Simulation summary

Formula & Method & Remark & Ideal work of separation (W$_{sep}$) [J/m2] & Work of adhesion W$_{ad}$ (at most 2γ_metal) [J/m2] & Wetting angle θ [degrees] \\
\hline
Pt(111) on TiO2-ended SrTiO3(001) (cubic perovskite structure) & r2SCAN+rVV10 & this method failed a lab check: a work of adhesion's change between two substrates & 1.27 & 1.27 & 113 \\